First-principles data

At the r²SCAN level, a (0001)-oriented surface of GaSr3N3 [P6_3/m] (top layer GaSr3N3, then GaSr3N3) shows a mean tensile surface stress (τ_11 + τ_22)/2 of 1.4 N/m.